DFT results

Formula	Space group	Functional	Bulk modulus K [GPa]
Ti<sub>4</sub>As<sub>5</sub>	I4/m	PET-OMat-S (machine-learned potential)	90